Computed values

1. Ba4Ru3O10 in Cmce: DFT-r2SCAN calculated minimum direct band gap 0.46 eV